First-principles data

[GGA-PBEsol] Mg5S4Se (R3m), (11-20) surface, 8.1 Å film: specific surface energy = 0.59 J m-2
[r²SCAN] TaMoC2 (P-6m2), (11-20) surface, 5.9 Å film: specific surface energy = 3.11 J m-2
[vdW-DF-C09] beta-Si₃N₄(0001) surface, d_slab = 4.4 Å (remark: doubtful: it includes the strain energy of another functional's geometry): specific surface energy = 3.32 J m-2 [experiment: Si3N4 (phase not stated): mean surface energy 1.8 J/m² (clean powder surface)]
[GGA-PBEsol] rh-In₂O₃(0001) surface, d_slab = 9.6 Å (remark: doubtful: it includes the strain energy of another functional's geometry): specific surface energy = 1.25 J m-2
[MACE-MPA-0 (machine-learned potential)] titanium molybdenum nitride (Ti₃MoN₂) (Imm2, No. 44), (010) surface plane, d_slab = 8.3 Å: specific surface energy = 1.94 J m-2
[PET-OMAD-S (machine-learned potential)] RbKS3 (Cmc21), (100) surface, 11.0 Å film: specific surface energy = 0.26 J m-2
[PET-OMat-S (machine-learned potential)] Sc₂Ni₂Sn intermetallic (P4/mbm, No. 127), (100) surface plane, d_slab = 7.0 Å: specific surface energy = 1.33 J m-2
[GGA-PBEsol] BN (F-43m), (110) surface, 15.3 Å film: specific surface energy = 3.17 J m-2
[PET-OMat-S (machine-learned potential)] WSiC2 (P3m1), (11-20) surface, 9.3 Å film: specific surface energy = 1.85 J m-2
[SevenNet-l3i5 (machine-learned potential)] TaAg₃ intermetallic (Pm3̄m, No. 221), (111) surface plane, d_slab = 9.6 Å: specific surface energy = 0.88 J m-2
[GGA-PBEsol] C14 Mg₂Y(101̄0) surface, d_slab = 10.4 Å: specific surface energy = 0.96 J m-2
[PET-OMat-S (machine-learned potential)] ordered Sn₀.₅Ge₀.₅(101̄0) surface (P6₃/mmc, No. 194), d_slab = 14.2 Å: specific surface energy = 0.37 J m-2
[revTPSS] PbSnSTe(112̄0) surface (R3m, No. 160), d_slab = 8.8 Å (remark: doubtful: it includes the strain energy of another functional's geometry): specific surface energy = 0.26 J m-2
[GGA-PBE] tungsten nitride (WN) (P6₃mc, No. 186), (101̄0) surface plane, d_slab = 10.1 Å: specific surface energy = 1.04 J m-2
[GGA-PBE] WPb2 (P6222), (0001) surface, 7.6 Å film: specific surface energy = 0.58 J m-2
[GGA-PBE] Al₄PBi₂Sb(112̄0) surface (P3m1, No. 156), d_slab = 6.5 Å: specific surface energy = 0.37 J m-2
[PET-OMat-S (machine-learned potential)] CoPt₂Ni₃ intermetallic (C2/m, No. 12), (100) surface plane, d_slab = 6.4 Å: specific surface energy = 1.44 J m-2
[PET-MAD-S 1.6 (machine-learned potential)] WMo₂ intermetallic (Fmmm, No. 69), (001) surface plane, d_slab = 13.3 Å: specific surface energy = 2.98 J m-2
[AM05+U] anti-CdI2-type Ti2O (P-3m1), (10-11) surface, 11.4 Å film (remark: doubtful: it includes the strain energy of another functional's geometry): specific surface energy = 1.71 J m-2
[LDA] CdHgSSe(112̄0) surface (P3m1, No. 156), d_slab = 6.3 Å: specific surface energy = 0.37 J m-2
[LDA] omega-Hf(0001) surface, d_slab = 16.2 Å: specific surface energy = 1.94 J m-2
[PBE+D3(BJ)] ZnSb₂O₆(001) surface (P4₂/mnm, No. 136), d_slab = 14.0 Å (remark: doubtful: it includes the strain energy of another functional's geometry): specific surface energy = 2.02 J m-2
[PW91] AlInCO (P3m1), (11-20) surface, 8.7 Å film (remark: doubtful: it includes the strain energy of another functional's geometry): specific surface energy = 0.18 J m-2
[GGA-PBE] Pd(001) surface (Fm3̄m, No. 225), d_slab = 17.7 Å: specific surface energy = 1.50 J m-2 [experiment: Pd (fcc, Fm-3m): mean surface energy 2.1 J/m²]